Simulation summary

HSE06 (relaxed in HSE06) run on H interstitial in 3:2:1 (In:Ga:Zn) amorphous In-Ga-Zn oxide, no. of sampled sites that can trap electrons: 32, Fermi level position: CBM (remark: a learned potential made the glass) finished: share of sites whose stable charge is +1 = 100 %